First-principles data

formula  space group  case  functional  surface energy [J/m^2]
KPt₃Ga₂  P6/mmm, hexagonal  (10-11)-oriented surface  r2SCAN  1.16
Sr₃Pt₂Ga  Cmcm, orthorhombic  (041)-oriented surface  r2SCAN  0.55